Simulation summary

Formula, Space group, Case, Method, Result
Cs2PbClBr5, I4mm, -, r2SCAN, formation enthalpy -1.47 eV per atom
tetragonal Sr2GeO4, No. 139, +0.5% biaxial strain in the (001) plane, r2SCAN, calculated bandgap 3.39 eV